{"formula": "a shorted capacitor of tetragonal (P4mm) PbTiO3 (001) between SrO-ended SrRuO3(001) electrodes", "case": "17 cation planes thick, ending in TiO2, cubic perovskite SrRuO3 strained to fit the film, abrupt single-domain model, with Al in place of all the outermost cations at its top interface, polarized toward the top interface, reached by spontaneous reversal from the opposite polarity, at the interface that the polarization points toward", "xc": "r²SCAN+rVV10", "remark": "not checked against measurements; the film reconstructed here", "2D density of Al(film)···Sr(electrode) close contacts [per nm²]": 26.6, "minimum distance between Al in the film and Sr in the electrode [Å]": 3.29, "mean separation of film Al and electrode Sr atoms in contact across the interface [Å]": 3.29, "2D density of Pb(film)···Sr(electrode) close contacts [per nm²]": 6.6, "minimum distance between Pb in the film and Sr in the electrode [Å]": 3.48, "mean separation of film Pb and electrode Sr atoms in contact across the interface [Å]": 3.48}
{"formula": "shorted capacitor of (0001)-oriented wurtzite-type Al₀.₆₇Sc₀.₃₃N with (001)-oriented, SrO-terminated SrMoO₃ electrodes", "case": "8 cation planes thick, ordered alloy with zigzag chains of the rarer cation, cubic perovskite SrMoO3 strained to fit the film, abrupt single-domain model, at the interface that the polarization points away from", "xc": "r²SCAN+rVV10", "remark": "not checked against measurements; an electrode reconstructed", "2D density of Al(film)···Sr(electrode) close contacts [per nm²]": 9.6, "minimum distance between Al in the film and Sr in the electrode [Å]": 2.97, "mean separation of film Al and electrode Sr atoms in contact across the interface [Å]": 3.29, "2D density of Sc(film)···Sr(electrode) close contacts [per nm²]": 9.6, "minimum distance between Sc in the film and Sr in the electrode [Å]": 3.19, "mean separation of film Sc and electrode Sr atoms in contact across the interface [Å]": 3.61}